r2SCAN predicts that a neutral Sr vacancy in SrCo3B2 [P6/mmm] (36-atom cell, from the pure elements) has a formation energy E_f of -0.3 eV.

r2SCAN+SOC gives neutral copper on the gallium site in Mg4CuGa [C2/c, #15] (24-atom supercell, elemental reference states) (remark: doubtful: it includes the strain energy of another functional's geometry) a formation energy E_f of 0.5 eV.

WC gives a neutral Sn-on-Ge antisite (site 1 of 4) in SnGe7 [P-4m2] (32-atom cell, Sn-rich) (remark: doubtful: it includes the strain energy of another functional's geometry) a formation energy E_f of 0.2 eV.

PBEsol gives a neutral yttrium vacancy defect in Y2AuZn7 [P-4m2, #115] (30-atom supercell, elemental reference states) a formation energy E_f of 3.6 eV.

SevenNet-l3i5 (machine-learned potential) predicts that a neutral silver vacancy defect (site 2 of 2) in Sc3PdAg3O8 [C2/m, #12] (30-atom supercell, elemental reference states) has a formation energy E_f of 0.9 eV.

MACE-MPA-0 (machine-learned potential) gives a neutral strontium vacancy defect in SrBiBS4 [P-1, #2] (28-atom supercell, elemental reference states) a formation energy E_f of 5.7 eV.

r2SCAN gives neutral ruthenium on the rhodium site (site 2 of 2) in Ru2Rh3CoAl6 [I4/mmm, #139] (24-atom supercell, elemental reference states) a formation energy E_f of 0.8 eV.

r2SCAN gives a neutral aluminum vacancy defect in IrAlF6 [R-3, #148] (32-atom supercell, elemental reference states) a formation energy E_f of 10.6 eV.

r2SCAN-L gives a neutral Li vacancy (site 2 of 3) in Li5CuO4 [C2/m] (40-atom cell, from the pure elements) (remark: doubtful: it includes the strain energy of another functional's geometry) a formation energy E_f of 3.9 eV.

LDA gives neutral tin on the lead site (site 5 of 5) in Pb5SnS5Te [P3m1, #156] (36-atom supercell, elemental reference states) (remark: doubtful: it includes the strain energy of another functional's geometry) a formation energy E_f of 0.2 eV.

PET-OMAD-S (machine-learned potential) predicts that neutral gallium on the palladium site (site 1 of 5) in Pd12GaSb3 [P4/mmm, #123] (32-atom supercell, elemental reference states) has a formation energy E_f of -0.3 eV.

vdW-DF3-opt1 gives a neutral yttrium vacancy defect (13-fold site) in Y9Al3N2 [P-3m1, #164] (28-atom supercell, elemental reference states) (remark: doubtful: it includes the strain energy of another functional's geometry) a formation energy E_f of 2.1 eV.

r2SCAN predicts that a neutral tantalum vacancy defect in BiTaO4 [Pnc2, #30] (24-atom supercell, elemental reference states) has a formation energy E_f of 15.0 eV.

r2SCAN+rVV10 predicts that neutral interstitial oxygen in Ag12CuIn3 [P4/mmm, #123] (32-atom supercell, elemental reference states) (remark: doubtful: it includes the strain energy of another functional's geometry) has a formation energy E_f of -0.7 eV.

r2SCAN gives neutral indium on the scandium site in Sc2HfInC [P4/mmm, #123] (30-atom supercell, elemental reference states) a formation energy E_f of 2.6 eV.

PET-OMat-S (machine-learned potential) predicts that the neutral tungsten self-interstitial in WMo2VSe8 [P3m1, #156] (36-atom supercell, elemental reference states) (remark: doubtful: it includes the strain energy of another functional's geometry) has a formation energy E_f of 3.0 eV.